Chevrel-phase Mo6SnSe8; DFT-LDA; DOS near EF (about ±0.4 eV) 0.462 states/eV per atom
rhombohedral Ti5C3P2 (space group No. 166), boron on the carbon site (site 1 of 2), 1 out of 12; HSE06 hybrid DFT; DOS near EF (about ±0.4 eV) 0.320 states/eV per atom
orthorhombic Co3Cu2Al8 (space group No. 65), iridium on the cobalt site (8-fold site), 1 out of 6; DFT-LDA; DOS near EF (about ±0.4 eV) 0.367 states/eV per atom
orthorhombic Sc7Si2Te2 (space group No. 44), bromine on the tellurium site (7-fold site), 1 out of 6; r2SCAN meta-GGA; DOS near EF (about ±0.4 eV) 0.885 states/eV per atom